Simulation summary

We ran r²SCAN on substitutional As at a Si site of the coincidence interface joining Si-terminated NiSi2(111) to Ti-terminated TiN(111) (substitution at the most open Si site, coverage one solute per 0.88 nm², 7 and 12 surface cells matched, relative rotation 10.9°, TiN strained -2.8% and -2.8%) (remark: not checked against measurements; an idealized interface, with no sites tried inside the TiN) and found that its impurity segregation energy with respect to a substitutional lattice site in bulk NiSi2 (negative if bound) is -0.75 eV.
When B substituting for Si at the metastable form of the coincidence interface of Si-terminated NiSi2(111) with O-terminated α-quartz SiO2(0001) (areal solute density 1/0.88 nm⁻², commensurate 7:4 surface cells, θ = 19.1°, ε(SiO2) = 2.4%, 2.4%) is calculated with GGA-PBEsol (remark: not checked against measurements; an idealized interface, with no sites tried inside the SiO2; the partner has distorted; the clean interface may be only metastable), the E_seg at the most stable segregation site, relative to a substitutional site in bulk NiSi2 (negative if bound) is -1.21 eV.